Calculated properties

Task: estimate the LDA result for FeNiBP [Pm] (at 6 GPa).
Answer: cell volume per atom 9 Å³ per atom